{"formula": "zinc-blende gallium arsenide", "sg": "F-43m, cubic", "case": "native As interstitial, charge 0, spin 1/2, about Cs symmetry, nucleus: As with 4 Ga at 2.43 to 2.48 Å, 4.63 Å from the atom with the most spin, mean of 2 alike", "xc": "r²SCAN on HSE06 geometries", "remark": "the sign means little, as η is near 1", "quadrupole coupling constant e²qQ/h of ⁷⁵As [MHz]": 7.85}